Simulation summary

Q: What does r2SCAN give for Ag₂GeSeS₂ (Cmc2₁)?
A: The rms displacement of Ag along the a axis at 298 K is 0.217 Å, the rms displacement of Ag along the b axis at 298 K is 0.225 Å, the rms thermal displacement of Ag atoms parallel to c at 298 K is 0.219 Å, the rms displacement of Ge along the a axis at 298 K is 0.118 Å, the rms displacement of Ge along the b axis at 298 K is 0.114 Å and the rms thermal displacement of Ge atoms parallel to c at 298 K is 0.114 Å.

Task: estimate the r2SCAN result for Ta₂Ru₃Sn₂ (R3m) (T/K = 300).
Answer: wavenumber below which vibrational modes carry 50% of the heat current 66 cm⁻¹ and wavenumber below which vibrational modes carry 90% of the heat current 149 cm⁻¹

Q: What does r2SCAN give for Ti(SeO₃)₂ (P2₁/c)?
A: The centre of the most intense infrared absorption band is 626 cm⁻¹, the band strength A of the most intense IR absorption is 2293 km/mol, the total IR intensity is 13930 km/mol and the largest ωLO among the polar modes is 913 cm⁻¹.

Q: What does r²SCAN+rVV10 give for C8H24As6BiN2RbS12 (R-3)?
A: The mean Rb on-site force constant is 23 N/m, the mean Bi on-site force constant is 104 N/m, the mean C on-site force constant is 862 N/m, the mean As on-site force constant is 180 N/m, the mean N on-site force constant is 811 N/m and the mean H on-site force constant is 231 N/m.

Q: What does r2SCAN give for Ca2MoO5 (C2) (at 300 K)?
A: The lattice contribution to the thermal conductivity parallel to a is 5.9 W/(m·K), the LTC along the b-axis is 4.0 W/(m·K) and the lattice thermal conductivity κl in the c direction is 6.2 W/(m·K).

Q: What does r²SCAN+rVV10 give for Ca2SiSe4 (Pnma) (at 600 K)?
A: The lattice contribution to the thermal conductivity parallel to a is 0.86 W/(m·K), the LTC along the b-axis is 1.2 W/(m·K) and the lattice thermal conductivity κl in the c direction is 1.6 W/(m·K).

Task: estimate the r2SCAN result for Fe5SiB2 (I4/mcm) (at 300 K).
Answer: median mean free path of heat-carrying phonons 49 nm, median speed of heat-carrying phonons 3.7 km/s and median τph (heat carriers) 14 ps

Task: estimate the r2SCAN result for RbKAgF₆ (Cm).
Answer: average phonon frequency of the Rb atoms 89 cm⁻¹, average phonon frequency of the K atoms 98 cm⁻¹, average phonon frequency of the Ag atoms 234 cm⁻¹ and average phonon frequency of the F atoms 253 cm⁻¹

Q: What does r²SCAN+U+rVV10 give for TlMo2O2Cl7 (Pmmn) (remark: without LO-TO splitting)?
A: The highest-frequency Γ mode without LO–TO splitting is 1036 cm⁻¹.

Q: What does r2SCAN give for PdAsSe (P2₁3)?
A: The dNN(As–Se) is 2.43 Å and the dNN(Pd–As) is 2.52 Å.

Task: estimate the PBEsol result for Fe₃PtN (Pm-3m).
Answer: current-weighted carrier mean free path ℓ (300 K) 8.3 nm and current spin polarization (majority spin positive) 54 %

Q: What does r2SCAN give for monoclinic LaTaO₄?
A: The rms displacement of O along the a axis at 298 K is 0.087 Å, the rms displacement of O along the b axis at 298 K is 0.084 Å and the rms thermal displacement of O atoms parallel to c at 298 K is 0.081 Å.